Simulation summary

| crystal | symmetry | functional | VB1–VB2 splitting in the spin channel of the VBM [eV] |
|---|---|---|---|
| Cs₄TlMn₃Br₁₂ | Im-3m | r²SCAN+U+rVV10 | 0.46 |